First-principles data

Crystal, Space group, Case, Functional, Result
CaSn₅Te₆, C2/m, holes, HSE06 with spin–orbit coupling, peak relaxation-time-normalized power factor at 300 K with S at least 100 μV K⁻¹ in absolute value 12 ×10¹⁰ W/(m K² s)
Sr₂Ta₂O₇, Cmcm, conduction-band electrons, r2SCAN with spin–orbit coupling, (PF/τ)_max (300 K) 4.3 ×10¹⁰ W/(m K² s); (PF/τ)_max (600 K) 9.0 ×10¹⁰ W/(m K² s); (PF/τ)_max (900 K) 18 ×10¹⁰ W/(m K² s)